Simulation summary

trigonal TiSi3C4 (P3m1, #156)
functional: mBEEF
E_form: -0.25 eV per atom

rhombohedral CaPd2Sn (R-3m, #166)
functional: DFT-PBEsol
bulk modulus: 50 GPa

trigonal HfNbSe2Te2 (P-3m1, #164)
functional: rVV10
E_form: -0.82 eV per atom

rhombohedral SrMgZn2 (R-3m, #166), at the lattice parameters of SrMgCu2
functional: DFT (r2SCAN)
average nearest-neighbor distance: 2.757 Å
average of the 7 shortest interatomic distances from the Zn site: 2.759 Å

hexagonal ZrPtZn (P-62m, #189)
functional: hybrid DFT (HSE06)
remark: without LO-TO splitting
highest Γ-point phonon frequency: 216 1/cm

hexagonal ReB2 (P63/mmc, #194)
functional: DFT (r2SCAN)
atomic volume: 8.9 Å³ per atom

cubic CsKS (F-43m, #216)
functional: mBEEF
E_form: -1.18 eV per atom

tetragonal Ta3Se2 (I4/mmm, #139)
functional: HISS
theoretical band gap: 0.00 eV

monoclinic CsPdBr3 (C2/m, #12), (100)-plane biaxial strain: +3%
functional: DFT (r2SCAN)
theoretical band gap: 1.48 eV

cubic K2HgSe (Fm-3m, #225)
functional: DFT-PBEsol
bulk modulus: 20 GPa

Ru2CuNi (Pmm2)
functional: DFT-PBEsol
remark: without LO-TO splitting
highest Γ-point phonon frequency: 274 1/cm

TiAu2 (I4/mmm)
functional: TM
E_form: -0.42 eV per atom